Calculated properties

Within HSE06 on r²SCAN geometries, an In atom (neighbours O at 2.07, 2.07, 2.13, 2.18 and 2.25 Å; nearest metal Ga at 2.92 Å; 4.97 Å from the defect) at an O vacancy (charge +1; the missing O was bonded to 1 In and 2 Zn; nearest metals Zn at 2.0 Å, In at 2.2 Å, Zn at 2.9 Å, Ga at 3.1 Å and Ga at 3.3 Å) in low-density non-crystalline InGaZnO₄ (mass density 5.24 g/cm³) (remark: a learned potential made the glass; it may ionize in a larger cell; this form is never the stable one in HSE06) is found to have a s-orbital spin population in the atom's PAW sphere of 0.009 electrons, a p-projected spin density integrated over the atomic PAW sphere of 0.002 electrons and a net spin of d character in the atom's projector augmented-wave sphere of 0.000 electrons.